Computed values

The reaction O-H* + Hf(NMe2)4 → O-Hf(NMe2)3* + HNMe2 (Hf(NMe2)4 = tetrakis(dimethylamido)hafnium) at a full inhibitor layer of octylphosphonic acid (bound by OctPO3H2 + OH* → PC8H17O3* + H* + H2O; 5.0 per nm²) on a-HfO₂ with a surface OH coverage of 6.7 per nm² (1.19 nm² periodic slab model) was studied in HSE06-D3(BJ)//r2SCAN+rVV10 (remark: not checked against measurements; from a constrained structure, not a true saddle; one patch of a glass that a learned potential made; the reference layer relaxed to a lower form), where its ETS relative to the separated reactants equals 15.30 eV, its ΔE‡ (from the adsorbed state) equals 15.90 eV and its ΔETS = ETS(with inhibitor) − ETS(without inhibitor), best site on each surface equals 17.35 eV.